When GaN/In0.1875Al0.8125N on GaN(0001) is calculated with HSE06 + SOC, the electron barrier from the first layer into the second is 0.309 eV, the calculated first layer's gap is 3.223 eV and the calculated second layer's gap is 3.668 eV.
When Pm-3m TmAu(110)/Pnma Sr3GeO(100) is calculated with r²SCAN+rVV10, the shortest distance across is 3.02 Å and the interface dipole is 1.47 eV.
We ran r²SCAN+rVV10 with HSE06 band edges on P3121 Se(10-10) on I-4 BPO4(100) and found that its valence offset (film less substrate) is 6.26 eV and its conduction offset (film less substrate) is -1.81 eV.
When Ni3Sb on 4H-SiC(000-1) is calculated with r²SCAN with HSE06 band edges (remark: this method failed its lab check), the electron barrier is 1.34 eV and the hole barrier is 1.80 eV.